First-principles data

HfPo (P63/mmc, no. 194), (11-20) surface plane, 3.7 Å film | HSE06 hybrid DFT | theoretical band gap: 0.0 eV
Ga2Nb3W3 (R32, no. 155) | GGA-PBEsol | theoretical band gap: 0.0 eV
ZrSnS4 (C2/m), sheet, 2 layers | DFT-LDA | theoretical band gap: 1.1 eV
B2Ba2CdO6 (C2/m, no. 12), (100) surface plane, 4.2 Å film | r2SCAN meta-GGA | theoretical band gap: 2.5 eV
AuCuSr2 (P21/m, no. 11), (100) surface plane, 11.5 Å film | HSE06 hybrid DFT | theoretical band gap: 0.0 eV
AlPd4 (P213, no. 198), (001) surface plane, 9.9 Å film | HSE06 hybrid DFT | theoretical band gap: 0.0 eV
Co2GeZn (P4/mmm, no. 123), (110) surface plane, 8.0 Å film | HISS | theoretical band gap: 0.0 eV
IrSbS (Pca21), (010) surface, 18.1 Å film | HSE06 hybrid DFT | theoretical band gap: 0.8 eV
GeNbSc (I4/mmm, no. 139), (001) surface plane, 14.8 Å film | HSE12 | theoretical band gap: 0.0 eV
AgCa2Cu2 (C2/c, no. 15) | GGA-PBEsol | theoretical band gap: 0.0 eV
HgMnTe2 (R-3m, no. 166) | HSE06 hybrid DFT | theoretical band gap: 0.0 eV
SrIrZnSn (R3m), (11-20) surface, 8.8 Å film | HSE06 hybrid DFT (remark: doubtful) | theoretical band gap: 0.2 eV
AuCu2Zn (I4/mmm, no. 139), (100) surface plane, 5.6 Å film | HSE06 hybrid DFT | theoretical band gap: 0.0 eV
Co8Ge3Mn4Si (Pm-3m, no. 221) | PBEsol+DMFT | theoretical band gap: 0.0 eV
CdAt2 (R-3m) | r2SCAN+rVV10 | theoretical band gap: 1.8 eV
AgCa2N (Cmcm, no. 63) | HSE06 hybrid DFT | theoretical band gap: 0.0 eV
AsN2U2 (P-3m1, no. 164) | HSE06 hybrid DFT | theoretical band gap: 0.0 eV
Cu2GeHgS3Se (Cm, no. 8), (010) surface plane, 3.9 Å film | HSE06 hybrid DFT | theoretical band gap: 2.3 eV
InGaAl3P5 (R3m), (11-20) surface, 5.9 Å film | HSE03 | theoretical band gap: 1.0 eV
Se3Ta2 (P21/m, no. 11), (110) surface plane, 5.9 Å film | HSE06 hybrid DFT | theoretical band gap: 0.3 eV
Co2Fe6N, thin (101)-oriented layer, about 8 Å thick (on the ordered crystal's own axes), with Mn for the outermost Co | HSE06 hybrid DFT | theoretical band gap: 0.0 eV
Fe2MnNi (P4mm, no. 99), (110) surface plane, 6.9 Å film | HSE06 hybrid DFT | theoretical band gap: 0.0 eV
Ag4Cu3Ni2 (C2/m, no. 12) | PBEsol+DMFT | theoretical band gap: 0.0 eV
wurtzite lithium bromide (P63mc, no. 186), (10-10) surface plane, 10.7 Å film | HSE06 hybrid DFT | theoretical band gap: 6.0 eV [experiment: bulk LiBr (rock salt, Fm-3m): band gap = 7.6 eV (mostly low-temperature values)]